1. InZn$_2$LaMg in I$\bar{4}$m2, #119, neutral Mg antisite on the Zn site, 25-atom supercell, elemental reference states: r2SCAN meta-GGA defect formation energy 0.76 eV
2. Co$_4$ScMgB$_4$ in P4/mmm, #123, neutral B antisite on the Co site, 40-atom supercell, elemental reference states: r2SCAN meta-GGA defect formation energy 1.57 eV
3. CuPt$_4$Ca$_2$Si$_3$ in P$\bar{4}$m2, #115, neutral Ca antisite on the Si site (4-fold site), 30-atom supercell, elemental reference states: r2SCAN+SOC (remark: doubtful: it includes the strain energy of another functional's geometry) defect formation energy 0.89 eV
4. NiPtTi$_6$Si$_8$ in Pm, #6, neutral Pt antisite on the Si site (site 4 of 8), 32-atom supercell, elemental reference states: PET-OMat-S (machine-learned potential) defect formation energy -0.77 eV
5. AlGa$_4$InSb$_6$ in Pm, #6, neutral Sb antisite on the Ga site (site 2 of 4), 24-atom supercell, elemental reference states: SCAN+rVV10 (remark: doubtful: it includes the strain energy of another functional's geometry) defect formation energy 1.54 eV
6. Hf4NbC2N3 in I4mm, neutral Nb vacancy, 50-atom cell, from the pure elements: MS-B86bl (remark: doubtful: it includes the strain energy of another functional's geometry) defect formation energy 4.12 eV
7. Ga$_2$In$_4$As$_3$Sb$_3$ in P3m1, #156, neutral Sb self-interstitial, 36-atom supercell, elemental reference states: PET-OMat-S+D3(BJ) (machine-learned potential) defect formation energy 1.49 eV
8. Ag3Al5 in P2/m, neutral Ag-on-Al antisite (next to 4 Ag and 8 Al), 32-atom cell, Ag-rich: GGA-PBEsol defect formation energy -0.14 eV
9. BaGaSbF in P4/nmm, neutral N interstitial, 32-atom cell, from the pure elements: GAM (remark: doubtful: it includes the strain energy of another functional's geometry) defect formation energy 1.22 eV
10. Pd$_7$Sr$_3$Si$_2$ in C2/m, #12, neutral Si monovacancy, 36-atom supercell, elemental reference states: GGA-PBEsol defect formation energy 1.86 eV
11. Pd$_2$As in Cc, #9, neutral Pd monovacancy (next to 4 As and 8 Pd), in the arsenic-rich limit, using a cell of 36 atoms: SOGGA (remark: doubtful: it includes the strain energy of another functional's geometry) defect formation energy 0.82 eV
12. In2Ga3As3Sb2 in I-4m2, neutral Ga-on-In antisite, 30-atom cell, from the pure elements: PET-MAD-S 1.6 (machine-learned potential) defect formation energy -0.05 eV
13. AlW$_4$Nb$_5$ in P4/mmm, #123, neutral W monovacancy (14-fold site), 40-atom supercell, elemental reference states: PET-OMAD-S (machine-learned potential) defect formation energy 2.42 eV
14. Al$_6$Cu$_6$Ti in C2/m, #12, neutral Cu antisite on the Al site (site 1 of 3), 26-atom supercell, elemental reference states: MACE-MPA-0 (machine-learned potential) defect formation energy 0.50 eV
15. Y2MnSi2 in C2/m, neutral Si vacancy (next to 3 Mn, 1 Si and 5 Y), 30-atom cell, from the pure elements: HSE06 hybrid DFT (remark: doubtful: it includes the strain energy of another functional's geometry) defect formation energy 2.63 eV
16. ZnAu$_2$Ni in P4/mmm, #123, neutral Ni antisite on the Au site, 32-atom supercell, elemental reference states: GGA-PBEsol defect formation energy 0.25 eV
17. NiNbSi in Imma, #74, neutral Ni monovacancy, 36-atom supercell, elemental reference states: HSE06 hybrid DFT (remark: doubtful: it includes the strain energy of another functional's geometry) defect formation energy 2.19 eV
18. Al$_4$Ga$_3$P$_2$As$_5$ in R3m, #160, neutral Al antisite on the Ga site (site 1 of 3), 56-atom supercell, elemental reference states: DFT-LDA (remark: doubtful: it includes the strain energy of another functional's geometry) defect formation energy -0.35 eV
19. GaSc$_3$ in Pm$\bar{3}$m, #221, neutral Ga monovacancy, in the scandium-rich limit, using a cell of 32 atoms: r2SCAN meta-GGA defect formation energy 2.60 eV
20. Nb$_2$HfB$_4$ in Immm, #71, neutral O at an interstitial site, 35-atom supercell, elemental reference states: AM05 (remark: doubtful: it includes the strain energy of another functional's geometry) defect formation energy -0.10 eV
21. Na$_2$FrSbS$_4$ in I$\bar{4}$2m, #121, neutral Na monovacancy, 32-atom supercell, elemental reference states: HSE06 hybrid DFT (remark: doubtful: it includes the strain energy of another functional's geometry) defect formation energy 4.10 eV
22. Zn$_8$CuHf$_3$ in Cm, #8, neutral Zn monovacancy (site 2 of 4), 36-atom supercell, elemental reference states: GGA-PBEsol defect formation energy 1.74 eV
23. ZnNi$_4$Y$_2$As$_3$ in P$\bar{4}$m2, #115, neutral Ni monovacancy (site 2 of 3), 30-atom supercell, elemental reference states: GGA-PBEsol defect formation energy 0.81 eV
24. Nb$_8$As$_3$P$_5$ in Amm2, #38, neutral P monovacancy (site 1 of 4), 32-atom supercell, elemental reference states: r2SCAN meta-GGA defect formation energy 4.41 eV